Task: estimate the rev-vdW-DF2 result for the reaction Mo(CH2CHCH2)Cp(CO)2* → MoCp(CO)2* + CH2CHCH2* on Mo(110) precovered with 1.7 (Cp) per nm² (supercell area of 1.75 nm²) (remark: this method missed its lab check on clean surfaces' barriers; an adsorbed state may be short-lived; no saddle, as the path falls straight to the products).
Answer: barrier along the proposed path, relative to the adsorbed reactant 0.05 eV

Task: estimate the r2SCAN+rVV10//rev-vdW-DF2 result for the reaction Ru(CH3C(CH)CHC(CH2)CH3)(EtCp)* → Ru(EtCp)* + CH3C(CH)CHC(CH2)CH3* on Ru(10-15) (remark: the same calculation in rev-vdW-DF2 missed its lab check; no saddle, as the path falls straight to the products).
Answer: barrier along the proposed path, relative to the adsorbed reactant 1.10 eV